Computed values

Compound & Symmetry & Method & K$_0$ [GPa] \\
\hline
Ca2TiO4 & P4122 & SevenNet-l3i5 (machine-learned potential) & 110 \\